Simulation summary

Calculations on one Cr atom on free-standing pristine monolayer 1H-MoS2, at 4% biaxial tension (where it lands) with r2SCAN+rVV10 (remark: the spin state depends on the k-mesh) yield a Hirshfeld moment of Cr of 4.24 μB and a net spin moment of 4 μB.